First-principles data

Within HSE06-D3(BJ)//r²SCAN+rVV10, the ligand transfer F* + TiCl4 → Cl* + TiFCl3, which hands Cl to a top Al atom (originally bonded to 2 O and 2 F; already with 1 Cl in place of as many F) on fluorinated α-Al<sub>2</sub>O<sub>3</sub>(0001) with 10.2 F/nm² (1.37 nm² slab cell) (remark: not checked against measurements; the starting surface has a lower form) is found to have an E<sub>ads</sub> before reaction (negative = bound) of -0.92 eV and a ΔE (separated reactants → separated products) of 0.90 eV.

Cd on Ir's site in IrSi in Pnma (rich limits set by the pure elements or spontaneous vacancies, ignoring other compounds) was studied in RPBE on r²SCAN geometries (remark: not checked against measurements), where its defect formation energy of dissolved Cd, Ir-rich chemical potentials, bulk Cd reference equals 1.80 eV and its defect formation energy of dissolved Cd, Si-rich chemical potentials, bulk Cd reference equals 0.47 eV.

Within HSE06 on r²SCAN+rVV10 geometries, a coherent, periodic (110) multilayer of perovskite-phase BaTiO<sub>3</sub> and BaSnO<sub>3</sub> (repeating sequence of 1 then 1 cation planes, unstressed cell) (remark: not checked against measurements) is found to have an E<sub>form</sub> from 0.5 perovskite-type BaTiO<sub>3</sub> and 0.5 perovskite-type BaSnO<sub>3</sub> of -18.2 meV per formula unit.

a free-standing (100) film of 6 cation layers cut from polar orthorhombic (Pca21) ZrO2 (polar axis c, 1×2 cell, bare, doped with 2 Dy for Zr and 1 O vacancy per 51 Å² cell, dopants in the second cation layer) was studied in one-shot HSE06 on r²SCAN+rVV10 orbitals and geometries (remark: not checked against measurements; the doped film is only metastable), where its dopant solution energy per Dy atom, bixbyite Dy<sub>2</sub>O<sub>3</sub> consumed and monoclinic ZrO<sub>2</sub> released equals 0.485 eV per Dy.

Within transition-state theory on r²SCAN+rVV10, one Kr atom in amorphous MgAl2O4 (at one cell's bottleneck, in a ring of 4 Al, 2 Mg and 6 O atoms, centred 1.55 Å from the nearest atom of the undisturbed glass, closest contact Kr to Al 2.59 Å) (remark: not checked against measurements; a learned potential made the glass; bonds of the glass change; a lower path may be missing; uncertain by an order of magnitude or more; a real film may be far more permeable) is found to have a log10 P at 25 °C for that cell (dilute-gas permeability P in mol/(m·s·Pa)) of -102.8, a log10 P at 200 °C for that cell (dilute-gas permeability P in mol/(m·s·Pa)) of -70.1 and a log10 P at 400 °C for that cell (dilute-gas permeability P in mol/(m·s·Pa)) of -53.5.

Within r2SCAN meta-GGA, an extra N atom in amorphous Ru70Ta30 (in one cell, at the most stable site, with nearby atoms Ta 2.00, Ta 2.03, Ta 2.05, Ru 2.21, Ru 2.29 Å away, without zero-point energy) (remark: not checked against measurements; the glass itself settled at a site, which makes this unsure; a most stable site has a host atom moved to another place, and a lower one may have been missed; a learned potential made the glass) is found to have a solution energy E<sub>sol</sub> at the lowest-energy site (per atom, referenced to N<sub>2</sub> gas) of -0.76 eV.

Within binary-encounter-Bethe (BEB) theory on G0W0 levels//ωB97X-D3(BJ), gaseous SiMe4 (name: tetramethylsilane) (remark: this method missed its lab check) is found to have a total electron ionization (EI) cross-section maximum of 16.5 Å².

Within r²SCAN-D4/SMD//B3LYP-D4, the aqueous cleavage of the Si-Si bond of SiH2(SiH3)-SiH3 (a cluster model of silicon) by OH⁻ (2 further explicit waters, etchant at 1 mol/L, associative path) (remark: this method missed its lab check) is found to have a free energy of activation ΔG<sub>act</sub> (25 °C, max. rise from reactants or any prior minimum) of 41.1 kJ/mol and a log10 of the pseudo-first-order Eyring rate constant per bond in s⁻¹ at 25 °C and 1 mol/L etchant of 5.6.

OH-decorated Ge dangling bond with three Ge back-bonds near the HfO<sub>2</sub>/Ge(001) interface (0.6 Å deep in Ge, interface 2, bottom Ge(001)/HfO<sub>2</sub> interface) was studied in HSE06 hybrid DFT (remark: one site in one model; the passivant also bonds to other atoms; this method missed its lab check), where its isotropic hyperfine coupling constant A<sub>iso</sub> of the 73Ge nucleus with the most spin density, charge state -1 equals -373.0 MHz.

Rh migration by the interstitial mechanism in TiSi2 in Cmcm (axes a < c < b) was studied in r2SCAN meta-GGA (remark: not checked against measurements), where its barrier to migration parallel to the (010) plane equals 3.16 eV, its upper limit on the migration energy for diffusion in all three dimensions equals 4.45 eV and its highest saddle-point energy along the Rh diffusion path relative to bulk Rh equals 3.46 eV.

The reaction Al-O + CH3OH → Al-OCH3 + H-O of one molecule with one Al-O bond in a-LaAlO<sub>3</sub> (single representative site, bond length 1.81 Å, nearest neighbors 4 O for the attacked Al and 2 Al and 2 La for the leaving O, whose other bonds lie at 94°, 97° and 158° to the breaking bond) was studied in r²SCAN on r²SCAN+rVV10 geometries (remark: barely checked against measurements; a learned potential made the glass; other bonds change too; probably about 0.2 eV too low, to judge by coupled cluster on molecules; the search is unsure in glasses with a metal; includes the molecule's move from another atom, where it may react more easily; the attacked bond doesn't fully break), where its energy barrier relative to the most stable pre-reaction complex at the bond equals 1.07 eV.

Fe on Ga's site next to In on Ga's site in β-Ga2O3 in C2/m (charge 0, spin 5/2, on the Ga site with 6 O at a mean 2.00 Å and the Ga site with 6 O at a mean 2.00 Å, about C1 symmetry, nucleus: O with 3 Ga at 1.86 to 2.09 Å and 1 Fe at 2.07 Å, 2.07 Å from the atom with the most spin) was studied in r²SCAN on HSE06 geometries (remark: in a test radical the isotropic part was over 25% off the all-electron value), where its ¹⁷O isotropic hyperfine coupling constant equals -11.3 MHz and its A<sub>dip</sub>(¹⁷O) (A∥ = A<sub>iso</sub> + 2A_dip) equals -3.14 MHz.

Within DD-RSH-CAM, Re on Sn's site in α-SnO in P4/nmm (remark: an unsure finite-size correction; spin-orbit coupling matters here, and is left out; less sure for a partly filled d or f shell; the host's gap may be too wide; this method missed its lab check) is found to have a donor level (+1/0) above E<sub>v</sub> of 0.27 eV.

An O atom (bonded to 2 Ga and 2 Zn; 3.01 Å from the defect) at an O vacancy (charge 0; the missing O was bonded to 2 Ga and 1 Zn; nearest metals Ga at 1.5 Å, Ga at 1.6 Å, Zn at 1.9 Å, Ga at 3.5 Å and Zn at 3.5 Å) in amorphous phase of In-Ga-Zn-O with 1:3:2 cation stoichiometry was studied in LAK on r²SCAN geometries (remark: such values missed their lab check; a learned potential made the glass; the sign means little, as η is near 1), where its ¹⁷O NMR quadrupolar coupling parameter C_Q equals -2.30 MHz.

A tellurium-on-selenium substitution (TeSe) in orthorhombic GeSe was studied in r²SCAN+rVV10, where its Bader charge on Te for defect charge state q = 0 equals -0.39 e.

Within HSE06 on r²SCAN geometries, a Ga atom (bonded to 4 O; 3.07 Å from the defect) at an O vacancy holding one H (charge -1; as H on metal; the missing O was bonded to 2 In, 1 Ga and 1 Zn; nearest metals Ga at 2.1 Å, In at 2.1 Å, Zn at 2.5 Å, In at 2.5 Å and In at 3.6 Å) in amorphous In-Ga-Zn oxide (In:Ga:Zn = 3:2:1) (remark: such values missed their lab check; a learned potential made the glass; metals trap two of the electrons, and in HSE06 such forms are almost never as stable as charge +1; includes a lasting rearrangement of the glass) is found to have a quadrupole interaction constant C_Q of the ⁷¹Ga nucleus of -12.3 MHz.

the surface reaction SiH<sub>2</sub>I<sub>2</sub>_ad → SiH<sub>2</sub>I_ad + I_ad on Si-terminated NbSi<sub>2</sub>(10-12) in the presence of 16.9 coadsorbed Nb per nm² (slab cell with a surface area of 1.53 nm²) was studied in optB88-vdW//rev-vdW-DF2 (remark: the same calculation in rev-vdW-DF2 missed its lab check on clean surfaces' barriers; the layer has a lower arrangement that the search missed; the surface itself rearranges; the layer rearranges into a lower form than its reference; the layer is metastable; no saddle, as the path falls straight to the products; a reactant or product has no intact minimum; further bonds break past the saddle), where its barrier along the proposed path, relative to the gas-phase reactant equals -1.32 eV.

Vacancy-mediated migration of iron in V<sub>2</sub>N in #162 (occupying the V lattice site, associated with a missing V atom) was studied in RPBE on r²SCAN geometries, where its μ(Fe) at the transition state equals 1.08 Bohr magnetons.

gaseous MoF2(NH2) (name: amidodifluoromolybdenum) was studied in binary-encounter-Bethe (BEB) theory on G0W0 levels//ωB97X-D3(BJ) (remark: not checked against measurements), where its total ionization cross section at an incident electron energy of 70 eV equals 10.1 Å², its total ionization cross section at an incident electron energy of 100 eV equals 10.3 Å², its total ionization cross section at an incident electron energy of 200 eV equals 8.83 Å², its total ionization cross section at an incident electron energy of 500 eV equals 5.54 Å² and its total ionization cross section at an incident electron energy of 1000 eV equals 3.45 Å².

An N atom (bonded to 2 C and Si, and to Pt of the surface) of intact adsorbed SiMe3(NMe2) on bare (111)-oriented platinum surface (θ = 0.94 nm⁻²) was studied in RPBE ΔSCF on r²SCAN+rVV10 geometries (remark: its lab check passed, but had no case like this), where its N 1s core-level binding energy (CLBE, Fermi-level reference, aligned to one measured peak) equals 398.92 eV.

Within r2SCAN meta-GGA, an O atom (bonded to 2 In and 1 Ga; 1.79 Å from the defect) at interstitial H (charge -1; as a hydroxyl; nearest metals In at 2.6 Å, In at 2.6 Å, In at 2.7 Å, Ga at 3.1 Å and In at 3.1 Å) in amorphous phase of In-Ga-Zn-O with 4:1:1 cation stoichiometry (remark: not checked against measurements; a learned potential made the glass; metals trap two of the electrons, and in HSE06 such forms are almost never as stable as charge +1; includes a lasting rearrangement of the glass; without the cell's charged background, about 0.2 eV higher per unit of positive charge; with the core hole its sign may differ) is found to have an initial-state O 1s core-level binding energy shift relative to the O average in the defect-free film of -0.07 eV and an initial-state O 1s core-level binding energy shift relative to the same atom in the defect-free structure of -0.42 eV.

The etch step HF(g) → F (on 1 W) + H (on 1 N) (HF splitting its H-F bond, starting over W and N) on bare tetragonal W2N(001), of the β-Mo2N type (1.46 nm² cell) was studied in r²SCAN+rVV10 (remark: the surface is metastable, as it has a lower form), where its transition-state Bader charge of the reacting N atom equals -1.65 e, its transition-state Bader charge of the reacting W atom equals 1.16 e, its transition-state Bader charge of the reacting F atom equals -0.75 e and its transition-state Bader charge of the reacting H atom equals 0.63 e.

Within r²SCAN-D4//ωB97X-D3(BJ), the gas-phase dissociation Cr(CO)4(PMe3) → Cr(CO)4 + PMe3 (remark: not checked against measurements) is found to have a 0 K bond dissociation energy of 2.04 eV.

Within r2SCAN meta-GGA, interstitial H in amorphous In-Hf-Zn-O with an In:Hf:Zn atomic ratio of 3:1:2 (mean over O[2In+1Zn] environments) (remark: a learned potential made the glass; not checked against measurements) is found to have a ΔE vs the average O site for the +1 charge state of -0.39 eV.

Within DD-r²SCAN, C on Si's site next to Ge on Si's site in alpha-quartz SiO2 in P3221 (net spin 1 μB at charge +1 and 0 μB at charge 0) (remark: such values missed their lab check) is found to have a Franck–Condon relaxation energy in charge state +1 after a vertical transition from charge state 0 of 2.46 eV and a Franck–Condon relaxation energy in charge state 0 after a vertical transition from charge state +1 of 3.12 eV.

The removal of one surface atom as CuCl(g) on initially bare Cu2O(111), after replacing 4.8 O per nm² by 2 Cl each (1.24 nm² cell) was studied in RPBE//r²SCAN+rVV10 (remark: not checked against measurements; a rebuilt layer, which a real surface needn't reach; an upper bound), where its E<sub>rem</sub>, lowest value among the sites found, any ligands sourced from the surface equals 2.10 eV.

Within PBEsol (partly with r²SCAN force constants) + T-matrix and Boltzmann transport, a vanadium-on-carbon substitution in 3C-SiC (+1 charge state with 2 unpaired spins, vanadium displaced to an interstitial-like position next to its vacated site, excluding scattering by free carriers) (remark: the same calculation in r2SCAN missed its lab check on dopants that give free carriers; the defect's scattering is probably a little low; leaves out scattering by the defect's spin or reorientation; may not be converged in the phonon mesh; sensitive to a small gap between the defect's levels) is found to have a critical defect concentration for a 10% drop in κ<sub>L</sub> at 300 K of 2.2e+18 cm⁻³ and a critical defect concentration for a 50% drop in κ<sub>L</sub> at 300 K of 3e+19 cm⁻³.

An unsupported nanowire of diameter 2.04 nm with its axis along [100], made of Ta in #229 (60 atoms/cell) was studied in r2SCAN meta-GGA, where its density of states at the Fermi level equals 1.15 states/(eV atom).

Interstitial B in monoclinic HfO2 in P21/c was studied in HSE06 hybrid DFT (remark: a lower state may be missing; a further charge may be stable; this method missed its lab check), where its lower end of the stable charge-state range equals -3 e.

A gallium vacancy next to a magnesium-on-gallium substitution (VGa–MgGa) in wurtzite GaN in #186 (net magnetization 2 μB (q = +2), 1 μB (q = +1)) was studied in DD-r²SCAN (remark: the same atoms are lower as another defect; such values missed their lab check), where its Franck–Condon relaxation energy in charge state +2 after a vertical transition from charge state +1 equals 0.71 eV, its HR factor, q = +2, starting at the q = +1 geometry equals 18, its effective vibrational energy ħΩ of the charge +2 state along the +2/+1 configuration coordinate equals 34 meV, its Franck–Condon relaxation energy in charge state +1 after a vertical transition from charge state +2 equals 0.68 eV, its HR factor, q = +1, starting at the q = +2 geometry equals 17 and its effective vibrational energy ħΩ of the charge +1 state along the +2/+1 configuration coordinate equals 34 meV.

Within ωB97M-V//ωB97X-D3(BJ), the gas-phase ligand exchange Rh(hfac)(CO)2 + SiH2I2 → RhI(CO)2 + SiH2IOC(CF3)(CHC(CF3)(O)) (hfac: hexafluoroacetylacetonate) (remark: not checked against measurements) is found to have an enthalpy of reaction at 298 K of 69.3 kJ/mol, a ΔG<sub>r</sub> at 1 bar and 100 °C of 58.4 kJ/mol, a ΔG<sub>r</sub> at 1 bar and 200 °C of 55.9 kJ/mol, a ΔG<sub>r</sub> at 1 bar and 300 °C of 53.5 kJ/mol and a ΔG<sub>r</sub> at 1 bar and 400 °C of 51.1 kJ/mol.

adsorbed N atom on Ir(100) was studied in rev-vdW-DF2, where its net atoms-in-molecules (AIM) charge of the adsorbate equals -0.81 e, its adsorption-induced work function change at a coverage of one adsorbate per 1.19 nm² equals 0.01 eV and its highest unscaled harmonic adsorbate frequency ω<sub>max</sub> equals 412 cm-1.